Computed values

| Crystal | Symmetry | Case | Theory | Remark | Result |
|---|---|---|---|---|---|
| reaction NH₂OH + Si(OH)(NHSiH₃)₃ → Si(OH)(ONH₂)(NHSiH₃)₂ + SiH₃(NH₂) in aqueous solution | - | 1 M in pure H2O, no dissociation, no explicit solvent waters | DLPNO-CCSD(T)/CBS//B3LYP-D4 plus ωB97M-V/SMD solvation | checked against only a few measurements | ΔG at 25 °C -25.6 kJ mol⁻¹ |
| AlN(0001) with θ(NH₂) = 0.75 and θ(NH₃) = 0.25 per top-layer Al atom | - | reaction N-H* + Ru(PhEt)(Et-chd) → N-Ru(PhEt)(Et-chd·H)* (Ru(PhEt)(Et-chd) = (1-ethyl-1,4-cyclohexadiene)(ethylbenzene)ruthenium), A = 1.00 nm², P = 10 Pa | transition-state theory on r²SCAN+rVV10 | this method missed its lab check on sticking probabilities; a lower path may exist; crowded by its periodic images; includes a surface proton's move; the polar slab has an unscreened field; the product can fall back, so it assumes a further step that takes 1 s; with estimated vibrations | log10 of net reaction events per site per second at 150 °C, disregarding competing reactions -37.3; log10 of net reaction events per site per second at 250 °C, disregarding competing reactions -33.4; log10 of net reaction events per site per second at 350 °C, disregarding competing reactions -30.8; log10 of net reaction events per site per second at 450 °C, disregarding competing reactions -28.8 |
| hydroxylated (101) face of α-cristobalite SiO₂ with 4.9 OH nm⁻² present as single silanols | - | cell's unreacted O-H bonds (4, held in place) around the step O-H* + Mo(NtBu)2(NMe2)2 → O-Mo(NtBu)2(NMe2)* + HNMe2, cell covering 1.6 square nanometres | PBEsol Born charges | not checked against measurements; the product may have lower forms; rough, from few k-points | integrated molar absorption coefficient summed over their IR stretching bands (after the step, field normal to the surface) 13 km/mol |
| monoclinic Ga₂O₃ | - | Li substitutional on Ga, on the 4i site with 4 O neighbours at a mean 1.85 Å, with chemical potentials relative to the elements of 0 eV for Li and 0 eV for Ga | r²SCAN with HSE06 band edges | a lower state may be missing; not checked against measurements | formation energy (charge -2, Fermi level at VBM) 7.77 eV |
| N on O's site in a stack of orthorhombic Hf0.5Zr0.5O2 between W(001) electrodes with 6.0 more O per nm² | - | 1.3 Å from the electrode's outer plane at interface 2, at a site bonded to 1 Hf + 2 W, 7.5×10¹³ per cm² | r2SCAN | one site in one model; only its sign was checked against measurements | ΔΦe, positive for increasing effective work function 0.05 eV |
| aqueous Ge-Si oxidation by CH3CO3H (SiGe cluster model: GeH(GeH₃)(SiH₃)-SiH₃) | - | oxidation in a single elementary step, 1 molar etchant, 3 more waters included explicitly | PBE0-D3(BJ)/SMD//B3LYP-D4 | this method missed its lab check; ωB97M-V's barriers for Ge and SiGe are far above those from measured etch rates | Gibbs free energy barrier at 25 °C (largest rise from the reactants or any preceding minimum) 97.4 kJ mol⁻¹; log10(k_Eyring/s⁻¹) per bond at 25 °C with 1 mol/L etchant -4.3 |
| Ag_5 cluster on the clean TiC(100) surface | - | lowest-energy structure found, unreacted with the surface | PBEsol | the same calculation in r2SCAN+rVV10 missed its lab check | energy gain per atom on clustering of isolated adatoms (positive if clustering is favourable) 0.61 eV; binding energy of one atom to the rest of the adsorbed cluster, relative to an isolated adatom (positive if bound) 0.84 eV; per-atom energy with the bulk metal as zero 0.67 eV; average energy per atom needed to remove all atoms of the cluster from the surface to vacuum as free atoms 2.42 eV; E_3 + E_2 − EN (adsorbed clusters, N the total number of atoms) 1.08 eV |
| gas-phase dissociation Ir(C5Me5) → Ir + C5Me5 | - | - | r²SCAN-D4//ωB97X-D3(BJ) | not checked against measurements; includes a large, rough spin-orbit shift; a ground state's spin is unsure | BDE(0 K) 3.21 eV |
| gas-phase dissociative ionization e⁻ + SnMe(OMe)3 → Sn(OMe)3 + CH3⁺ + 2 e⁻ | - | - | ωB97M-V//ωB97X-D3(BJ) | not checked against measurements | reaction threshold energy from thermochemistry at 0 K 12.63 eV |
| ZrN | Fm3̄m | Al randomly substituted for Zr, 12.0 defects per 100 lattice sites, i.e. 24% of the Zr sublattice, static lattice, directionally averaged | PBEsol + Kubo-Greenwood | not checked against measurements | residual resistivity ρ0 72.3 μΩ·cm; residual electrical resistivity normalized by defect concentration 6.0 μΩ cm per % of sites |
| the Σ89 (994)[1-10] symmetric tilt grain boundary in bcc Mo | - | - | RPBE | the same calculation in r2SCAN missed its lab check | grain-boundary energy, γGB 2.038 J m-2 |
| the reaction Al(dmap)(CH3)* → Al(dmap)* + CH3* on Ni(111) | - | dmap: 1-dimethylamino-2-propoxide | harmonic transition-state theory on r²SCAN+rVV10//rev-vdW-DF2 | the same calculation in rev-vdW-DF2 missed its lab check on barriers | decadic logarithm of the forward rate coefficient in s⁻¹ at 200 °C 8.2; decadic logarithm of the forward rate coefficient in s⁻¹ at 300 °C 9.0; decadic logarithm of the forward rate coefficient in s⁻¹ at 400 °C 9.5; log10 of the reverse rate constant in s⁻¹ at 300 °C, per site at unit coverages 7.1 |
| dissociation of gaseous Fe(CO)₂(NO)₂ into Fe(CO)(NO)₂ and CO | - | - | ωB97M-V//ωB97X-D3(BJ) | not checked against measurements; spin-contaminated | BDE(0 K) 0.84 eV |
| reaction AlH(Cp)* → Al(Cp)* + H* on Al/Co-terminated CoAl(110) | - | - | optB88-vdW//rev-vdW-DF2 | this method puts whole depositions too far uphill | ΔE_rxn (species adsorbed separately) -0.55 eV |
| SiO₂ glass with six Si atoms per OH group (represented by Si₃₆O₇₅H₆) | - | reaction Si-O + HCl → Si-Cl + H-O of one molecule with one Si-O bond, single 1.61 Å bond picked for low TS energy, attacked Si 4-fold coordinated by O, leaving O 2-fold coordinated by Si, bond angle at that O 140° | transition-state theory on r²SCAN+rVV10 | not checked against measurements; the glass is a bond-switching model; the highest of 2 saddles; rough, as the saddle's unstable mode wasn't resolved; a higher saddle may lie on the way; no tunnelling or back reaction | base-10 logarithm of the ZPE-inclusive rate prefactor in s⁻¹ at 900 °C 10.7 |
| the gas-phase dissociation HfCl2(OH)2 → HfCl2(OH) + OH | - | - | ωB97M-V//ωB97X-D3(BJ) | not checked against measurements | BDE(0 K) 5.75 eV |
| the aqueous cleavage of the Si-O bond of Si(OH)3-OH by HF | - | 1 further explicit water, etchant at 1 mol/L, associative path | B3LYP-D4/C-PCM | this method missed its lab check | ΔG at 25 °C from the lower to the upper of the two points defining the ωB97M-V barrier 86.5 kJ mol⁻¹ |
| bare Pt(111) versus amorphous SiO2 with 4.1 OH per nm² | - | initial uptake of bis(ethylbenzene)molybdenum with no inhibitor, precursor at 10 Pa | transition-state theory on optB88-vdW//r²SCAN+rVV10 (no better than guessing on published processes) | r2SCAN+rVV10 missed its lab check on sticking probabilities; first steps on ideal surfaces, not a film's selectivity; one patch of a glass that a learned potential made; the limits are for a further step that takes 1 s or no time; the slab has a lower form; this approach missed its lab check on selectivity; uptake on Pt(111) may be too high; uptake on SiO2 is rough | lower limit of log_10[R_uptake(Pt(111))/R_uptake(SiO₂)] at 150 °C 0.0; lower limit of log_10[R_uptake(Pt(111))/R_uptake(SiO₂)] at 250 °C 2.0; lower limit of log_10[R_uptake(Pt(111))/R_uptake(SiO₂)] at 350 °C 2.6; upper limit of the common logarithm of the uptake rate on Pt(111) divided by that on SiO₂, 150 °C 3.2; upper limit of the common logarithm of the uptake rate on Pt(111) divided by that on SiO₂, 250 °C 6.3; upper limit of the common logarithm of the uptake rate on Pt(111) divided by that on SiO₂, 350 °C 8.4 |
| clean W(110) | - | reaction Si2Cl6 → Si(SiCl3)Cl2* + Cl* at a full inhibitor layer of butanethiol (bound by BuSH → C4H9* + S* + ½ H2; 2.7 per nm²), less one molecule per cell,, A = 1.48 nm², P = 10 Pa | transition-state theory on rev-vdW-DF2//r²SCAN+rVV10 | not checked against measurements; the product can fall back, so it assumes a further step that takes 1 s; with estimated vibrations | log10 of net reaction events per site per second at 250 °C, disregarding competing reactions 4.1; log10 of net reaction events per site per second at 400 °C, disregarding competing reactions 1.6; log10 of net reaction events per site per second at 550 °C, disregarding competing reactions -1.3 |
| an isolated pair of neutral Rh and Ir atoms | - | lowest electronic state found, relative to the separate atoms | scalar-relativistic ωB97M-V | not checked against measurements; lacks spin-orbit coupling, which matters here | interaction energy at a separation of 1.8 Å 1.106 eV; interaction energy at a separation of 2 Å -1.676 eV; interaction energy at a separation of 2.2 Å -2.551 eV |
| reaction cyclo[C(C(C)2)CCC(CH3)(O)CHCH]* → cyclo[C(CC)CCC(CH3)(O)CHCH]* + C* on Ru(10-11) | - | - | r²SCAN+rVV10//rev-vdW-DF2 | not checked against measurements | ΔE_rxn (species adsorbed separately) -0.84 eV |
| 2×1-reconstructed (001) face of Si₀.₅Ge₀.₅ otherwise covered with hydrogen | - | band of the symmetric Si-H stretch of SiH3 bonded to Si (2 modes per cell) at the reacting site after the step Si2H6(g) → SiH3* + SiH3* (at the two atoms of one dimer (bare Si and bare Si)), cell covering 2.5 square nanometres | r²SCAN+rVV10 | the product may have lower forms | intensity-weighted average harmonic wavenumber 2194 cm⁻¹; Morse estimate of the anharmonic vibrational wave number 2117 cm⁻¹; harmonic frequency with H replaced by D 1561 cm⁻¹ |
| monoclinic ZrO₂ | P2₁/c | Cl substitutional on O, charge 0, spin 1/2, on the O site with 3 Zr at a mean 2.09 Å, about C1 symmetry, nucleus: Zr with 7 O at 2.06 to 2.28 Å, 3.12 Å from the atom with the most spin | PBEsol on HSE06 geometries | hardly checked against measurements for such a metal; much of the isotropic part may be the PAW potential's error; the isotropic part is numerically unsure by about 3 MHz; the orbital term is left out, and may be large; the isotropic part lacks core polarization | isotropic hyperfine parameter a for zirconium-91 20.4 MHz |
| Si-I | - | interstitial Ge, total magnetic moment 1 μB for q = +1 and 0 μB for q = 0, metastable configuration at q = +1 | HISS | one charge is never the lowest (negative U); from an extrapolated curve; such barriers missed their lab check, and real ones can be far lower | Eb,n (classical, CC diagram, q = +1 before capture) 0.47 eV; classical activation energy for hole capture at charge 0, from the CC diagram 0.10 eV |